DFT results

[r2SCAN+rVV10] BaMnSnS4 in #43, Mössbauer signal from 119Sn nuclei: average isomer shift relative to CaSnO3 or SnO2 = 1.33 mm/s
[DFT-HSE06] C10H10F6O in P-1: calculated E_gap = 5.42 eV
[DFT-r2SCAN] Sc2Ni6C in #123: modulus of elasticity in shear = 51.0 GPa, tensile modulus = 139 GPa, ν = 0.37, density = 7.12 g/cm^3, bulk modulus −V(∂P/∂V) = 174 GPa, elastic anisotropy (universal index) = 0.48
[r2SCAN+U+rVV10] Na2PbVCl6 in R3: electron DOS mass m_de = 1.8 mₑ, 300 K effective density of conduction-band states N_C = 6.2e+19 cm^-3, energy of the next same-spin conduction band above the lowest conduction band = 0.18 eV, absolute energy difference between the majority- and minority-spin conduction band edges = 0.36 eV, m_h* = 7.4 mₑ, density of states effective mass of holes = 7.8 mₑ